compound	space group	case	theory	result
γ-TeO2	P212121	(001) surface, 8.8 Å film	PBE	surface energy per unit area 0.4 J/m^2
monoclinic WMoO4	Cm, no. 8	2D sheet, thickness 1 layer	CHGNet 0.3.0+D3(BJ) (machine-learned potential)	energy of cleavage 0.4 J/m^2
α-TiAu	-	V_Au^0 center, 32-atom simulation cell	PBE	average displacement of first-nearest-neighbor atoms away from the defect site -0.037 Å; maximum host-atom displacement Δr_max 0.069 Å
BiSb3SeTe5	-	neutral Sb vacancy (site 2 of 3) in a sheet, 20-atom cell, from the pure elements	PET-OMAD-S (machine-learned potential)	formation enthalpy 1.4 eV